Computed values

We ran PBEsol ΔSCF on r2SCAN+rVV10 geometries on a Cl atom (in Cl3Mo; bonded to Mo, and to Ru of the surface; Cl-Mo 2.48 Å, Cl-surface Ru 2.52 Å) of the adsorbed product of the step MoCl4* → MoCl3* + Cl* (earlier: MoCl5 dissociates at its bond to Cl) on clean Ru(0001) surface (surface concentration Γ = 0.99 nm⁻²) (remark: its lab check passed, but had no case like this; the product may have lower forms) and found that its Cl 2p3/2 BE (vs. E$_{F}$, one-point calibration to experiment) is 198.47 eV.

When a Cl atom (in C3H7Cl2Si; bonded to Si; one of 2 alike) of reacted Si(nPr)Cl3 (split into C3H7Cl2Si (on O) and Cl (on Hf)) on a-HfO$_{2}$ with OH coverage of 6.7 nm⁻² (surface concentration Γ = 0.84 nm⁻²) is calculated with PBEsol ΔSCF on r2SCAN+rVV10 geometries (remark: its lab check passed, but had no case like this; one small patch, and a learned potential made the glass; other products may be lower), the Cl 2p3/2 core-electron binding energy (CEBE) from the adsorbate-free substrate's vacuum level on a scale anchored to one measured line is 204.56 eV.

When a Cl atom (bonded to Hf; accepting an H bond from O; one of 4 alike) of intact adsorbed HfCl4 on α-cristobalite SiO$_{2}$(101) surface with 2.4 OSi(CH3)3 and 2.4 OH groups per nm² (surface concentration Γ = 0.61 nm⁻²) is calculated with r2SCAN ΔSCF on r2SCAN+rVV10 geometries (remark: its lab check passed, but had no case like this; one of several forms of this termination), the Cl 2p3/2 core-electron binding energy (CEBE) from the adsorbate-free substrate's vacuum level on a scale anchored to one measured line is 204.11 eV.

We ran HSE06 ΔSCF on r2SCAN+rVV10 geometries on a Cl atom (bonded to 2 Al of the surface) of reacted HfCl4 (split into Cl3Hf (on F and O) and Cl (on Al)) on Al$_{2}$O$_{3}$ (amorphous, 7.2 surface F per nm²) (surface concentration Γ = 0.90 nm⁻²) (remark: its lab check passed, but had no case like this; one small patch, and a learned potential made the glass; the surface is metastable, as it has a lower form; other products may be lower) and found that its Cl 2p3/2 core-electron binding energy (CEBE) from the adsorbate-free substrate's vacuum level on a scale anchored to one measured line is 205.80 eV.

When a Cl atom (in Cl3Si; bonded to Si; one of 3 alike) of reacted SiCl4 (split into Cl3Si (on Si) and Cl (on Si)) on p(2×2) asymmetric-dimer reconstruction of clean Si(100) (surface concentration Γ = 0.85 nm⁻²) is calculated with PBEsol ΔSCF on r2SCAN+rVV10 geometries (remark: its lab check passed, but had no case like this; other products may be lower), the Cl 2p3/2 core-electron binding energy (CEBE) from the adsorbate-free substrate's vacuum level on a scale anchored to one measured line is 204.73 eV.

When a Cl atom (bonded to Si, and to Si of the surface) of intact adsorbed SiMe3Cl on clean β-Si$_{3}$N$_{4}$(0001) surface (surface concentration Γ = 0.67 nm⁻²) is calculated with r2SCAN ΔSCF on r2SCAN+rVV10 geometries (remark: its lab check passed, but had no case like this; the surface is metastable, as it has a lower form; at best metastable, as a reacted form is lower), the Cl 2p3/2 core-electron binding energy (CEBE) from the adsorbate-free substrate's vacuum level on a scale anchored to one measured line is 206.41 eV.

When a Cl atom (bonded to Mo) of intact adsorbed MoOCl4 on pristine NiSi(010) in the Pnma setting with b as the smallest lattice parameter (surface concentration Γ = 0.89 nm⁻²) is calculated with RPBE ΔSCF on r2SCAN+rVV10 geometries (remark: its lab check passed, but had no case like this; the thin slab distorts; the surface is metastable, as it has a lower form; at best metastable, as a reacted form is lower; a charge-transfer final state, so the main line may lie higher), the Cl 2p3/2 BE (vs. E$_{F}$, one-point calibration to experiment) is 197.55 eV.

When a Cl atom (bonded to Si, and to Ir of the surface; one of 3 alike) of intact adsorbed SiCl4 on clean Ir(111) surface (surface concentration Γ = 0.98 nm⁻²) is calculated with r2SCAN ΔSCF on r2SCAN+rVV10 geometries (remark: its lab check passed, but had no case like this; at best metastable, as a reacted form is lower), the Cl 2p3/2 BE (vs. E$_{F}$, one-point calibration to experiment) is 198.33 eV.

When a Cl atom (in Cl4Si2; bonded to Si, and to Zr of the surface) of reacted Si2Cl6 (split into Cl4Si2 (on O and Zr) and 2 × Cl (on Zr)) on ZrO$_{2}$($\bar{1}$11) (monoclinic, clean surface) (surface concentration Γ = 0.75 nm⁻²) is calculated with PBEsol ΔSCF on r2SCAN+rVV10 geometries (remark: its lab check passed, but had no case like this; other products may be lower), the Cl 2p3/2 core-electron binding energy (CEBE) from the adsorbate-free substrate's vacuum level on a scale anchored to one measured line is 205.53 eV.

When a Cl atom (bonded to Hf, and to Cu of the surface; one of 3 alike) of intact adsorbed HfCl4 on bare Cu(111) (coverage 1.14 per nm²) is calculated with r2SCAN ΔSCF on r2SCAN+rVV10 geometries (remark: its lab check passed, but had no case like this), the Cl 2p3/2 BE (vs. E$_{F}$, one-point calibration to experiment) is 198.51 eV.

We ran r2SCAN ΔSCF on r2SCAN+rVV10 geometries on a Cl atom (bonded to Si, and to Mo of the surface; one of 3 alike) of intact adsorbed SiCl4 on clean Mo(110) surface (surface concentration Γ = 0.89 nm⁻²) (remark: its lab check passed, but had no case like this; at best metastable, as a reacted form is lower) and found that its Cl 2p3/2 BE (vs. E$_{F}$, one-point calibration to experiment) is 200.88 eV.

We ran PBEsol ΔSCF on r2SCAN+rVV10 geometries on a Cl atom (in Cl3Si; bonded to Si; one of 2 alike) of reacted SiCl4 (split into Cl3Si (on O and Zn) and Cl (on Ga)) on bare amorphous InGaZnO4 (coverage 0.86 per nm²) (remark: its lab check passed, but had no case like this; one small patch, and a learned potential made the glass; other products may be lower) and found that its Cl 2p3/2 core-electron binding energy (CEBE) from the adsorbate-free substrate's vacuum level on a scale anchored to one measured line is 205.77 eV.